Calculated properties

At the DFT-r2SCAN level, Cd4Al6O13 [R-3] shows a magnetic moment of 0.00 Bohr magnetons per atom.
At the DFT-r2SCAN level, Pt4Ta [I4/m, tetragonal] shows a magnetic moment of 0.00 Bohr magnetons per atom.
At the r²SCAN+D4 level, BrNbTe [C2/m, monoclinic] shows a magnetic moment of 0.00 Bohr magnetons per atom.
At the r²SCAN+rVV10 level, Li5Mo2NaSe4Te3 [P312, trigonal] shows a magnetic moment of 0.00 Bohr magnetons per atom.